LiFeO2 (P21) by r2SCAN+U -> decomposition energy (negative if stable) 34 meV atom⁻¹